Simulation summary

Compound; Space group; System; Functional; Remark; Result; experiment
Mg4Zn3O7; C2/m; neutral Zn vacancy (site 2 of 2), 56-atom cell; r2SCAN+D4; doubtful: the moment doesn't fit the electron count, so bands are partly filled on this k-mesh; "net spin moment of the cell 0.667 μB; largest spin moment on one atom 0.137 μB"; -
SnS2; I-42d; -; HSE06@PBE; -; theoretical smallest direct gap 2.784 eV; SnS2 (CdI2 type, P-3m1): smallest direct gap = 2.88 eV (single crystal, forbidden direct transitions, optical absorption)
SnSiO4 (0 1 0) surface; Cmmm; 16.3 Å thick; r2SCAN; -; ionization potential 7.42 eV; -
Al6As2PSb3; Cm; -; PBE+D3(BJ); -; "hole mass (harmonic mean over directions) 0.214 m_e; energy of mixing from Al2AsSb and Al2PSb in the R3m structure -0.661 meV/atom"; -